{"compound": "TaW3S6Te2", "space_group": "P3m1", "system": "+1.5% uniaxial strain along [1-100]", "method": "PBE+D3(BJ)", "remark": "doubtful", "N(E) within ~0.4 eV of E_F [states/eV per atom]": 0.248}
{"compound": "WPdGe", "space_group": "P-62m", "method": "DFT-PBE", "density ρ [g/cc]": 13.03, "mean nearest-neighbour distance [Å]": 2.498, "lattice constant a [Å]": 6.327, "unit cell dimension c [Å]": 4.004, "average W-site bond length (11 nearest neighbors) [Å]": 2.878}